Simulation summary

## Bi<sub>3</sub>Ca<sub>8</sub>AsO<sub>2</sub> (Amm2)
SevenNet-l3i5+D3(BJ) (machine-learned potential) results
G<sub>Hill</sub>: 16.01 GPa
Hill Young's modulus E<sub>H</sub>: 43.23 GPa
maximum zone-centre vibrational frequency of the computational cell: 390.5 1/cm
mixing enthalpy with respect to I4/mmm Ca<sub>4</sub>Bi<sub>2</sub>O and I4/mmm Ca<sub>4</sub>As<sub>2</sub>O: 8.357 meV/atom
Poisson's ratio (Voigt–Reuss–Hill average): 0.350
longitudinal wave speed c<sub>L</sub> in a polycrystal: 3.739 km/s

## SnSc<sub>3</sub>CN (P-3m1), oxygen substituting for nitrogen, 1 of 6 replaced
r2SCAN results
substitutional energy: -2.18 eV

## Ti-Pd-In compound Ti<sub>2</sub>Pd<sub>3</sub>In (P-3m1), zinc substituting for palladium (next to 1 In, 6 Pd and 7 Ti), 1 of 18 replaced
r2SCAN results
lattice parameter along the a axis: 4.498 Å
unit-cell parameter c: 11.16 Å
avg. dopant–NN distance (14 neighbors): 2.864 Å
relative change in mean atomic volume: -0.026 %

## Co<sub>6</sub>Al<sub>5</sub>CdSi<sub>3</sub> (cobalt aluminum cadmium silicide) (P31m), widely separated impurity pair
PBEsol results
density of states within about 0.4 eV of the Fermi energy: 0.622 states/eV per atom

## NaLa2RuO6 (P21/c), Rh substituting for Ru, 1 in 4
SevenNet-l3i5 (machine-learned potential) results
remark: not the ground state
substitutional energy: 1.29 eV

## Pb<sub>2</sub>Cd<sub>2</sub>SnSe<sub>5</sub> (lead cadmium tin selenide) (C2/m)
r2SCAN results
computed largest spacing between adjacent energy levels near the Fermi level: 0.610 eV
computed HOMO-LUMO gap: 0.610 eV

## Sr<sub>2</sub>CaO<sub>3</sub> (strontium calcium oxide) (P-3m1), barium substituting for strontium, 1 of 8 replaced
r2SCAN+D4 results
substitutional energy: 0.83 eV

## AgZn2AlO4 (I-42m), N substituting for O, 1 in 20
SCAN+rVV10 results
M<sub>tot</sub> per cell: 1 μB
largest on-site spin moment: 0.366 μB

## ordered MoS<sub>0.6</sub>Se<sub>1.4</sub> (Cm), tellurium substituting for sulfur (site 2 of 3), 11.1% Te-doped
r2SCAN+D3(BJ) results
lattice parameter along the a axis: 16.03 Å
b-axis lattice constant: 3.275 Å
unit-cell parameter c: 11.46 Å
avg. dopant–NN distance (3 neighbors): 2.691 Å
relative change in mean atomic volume: 1.660 %

## MgI<sub>2</sub> (magnesium iodide) (P3m1)
r2SCAN+D3(BJ) results
enthalpy of formation: -1.48 eV atom⁻¹
observed: MgI2 (P-3m1): formation enthalpy -87.5 kcal/mol (298 K)

## Fe-Pt-Pd-Ni compound Fe<sub>5</sub>Pt<sub>2</sub>Pd<sub>2</sub>Ni (P4mm), (110) surface, film thickness 5.6 Å
EAM (force field) results
surface energy: 2.09 J/m^2

## Mg<sub>2</sub>Rh<sub>3</sub>Ge<sub>2</sub> (magnesium rhodium germanide) (R-3m), (10-11) surface, film thickness 7.2 Å
PBEsol results
remark: doubtful
density of states within about 0.2 eV of the Fermi energy: 0.628 states/eV per atom

## ordered InP<sub>0.5</sub>Sb<sub>0.5</sub> (100) surface (Ima2), film thickness 10.9 Å
r2SCAN results
ionisation energy: 4.96 eV

## ordered ZnS<sub>0.5</sub>Se<sub>0.5</sub> (Pmm2), phosphorus substituting for sulfur (site 1 of 3), 1 of 6 replaced
r2SCAN results
lattice parameter along the a axis: 3.893 Å
b-axis lattice constant: 3.891 Å
unit-cell parameter c: 16.72 Å
avg. dopant–NN distance (4 neighbors): 2.315 Å
relative change in mean atomic volume: 0.132 %

## ordered W<sub>0.625</sub>Mo<sub>0.375</sub> (10-10) surface (R32), film thickness 6.1 Å
PBEsol results
surface energy: 3.64 J/m^2

## Ba2GaSe (Cmcm)
vdW-DF-C09 results
remark: doubtful: it includes the strain energy of another functional's geometry
enthalpy of formation: -1.32 eV atom⁻¹